Simulation summary

Ca3Y3AgS8 (space group R-3m, rhombohedral) / r2SCAN / lattice vibrational free energy at 50 K 32 meV/atom / lattice vibrational free energy at 100 K 28 meV/atom / lattice vibrational free energy at 200 K 9 meV/atom / lattice vibrational free energy at 298 K -21 meV/atom / lattice vibrational free energy at 600 K -156 meV/atom / lattice vibrational free energy at 1000 K -394 meV/atom
ScGeTaO6 (space group P4_2nm, tetragonal) / r2SCAN / lattice vibrational free energy at 50 K 73 meV/atom / lattice vibrational free energy at 100 K 72 meV/atom / lattice vibrational free energy at 200 K 65 meV/atom / lattice vibrational free energy at 298 K 51 meV/atom / lattice vibrational free energy at 600 K -25 meV/atom / lattice vibrational free energy at 1000 K -182 meV/atom
BiO(NO3) (space group Pcca, orthorhombic) / r2SCAN+rVV10 / lattice vibrational free energy at 50 K 86 meV/atom / lattice vibrational free energy at 100 K 83 meV/atom / lattice vibrational free energy at 200 K 70 meV/atom / lattice vibrational free energy at 298 K 50 meV/atom / lattice vibrational free energy at 600 K -44 meV/atom / lattice vibrational free energy at 1000 K -220 meV/atom
NaAg(CN)2 (space group C2/c, monoclinic) / r2SCAN / lattice vibrational free energy at 50 K 79 meV/atom / lattice vibrational free energy at 100 K 74 meV/atom / lattice vibrational free energy at 200 K 57 meV/atom / lattice vibrational free energy at 298 K 30 meV/atom / lattice vibrational free energy at 600 K -88 meV/atom / lattice vibrational free energy at 1000 K -297 meV/atom